Simulation summary

A substitutional Mn impurity at the Cd site ($\mathrm{Mn_{Cd}}$) in hexagonal CdSe was studied in r²SCAN+rVV10, where its manganese Bader net charge at a total defect charge of 0 equals 1.14 e.

Within r2SCAN meta-GGA, interstitial Mn ($\mathrm{Mn_{i}}$) in orthorhombic perovskite ZrPbO$_{3}$ (space group Pbam) is found to have a manganese Bader net charge at a total defect charge of -4 of 0.93 e and a manganese Bader net charge at a total defect charge of -5 of 0.45 e.

Interstitial Mn in In3AlAs4 (space group P-43m) (an ordered alloy) was studied in r²SCAN+rVV10, where its manganese Bader net charge at a total defect charge of +2 equals 0.92 e.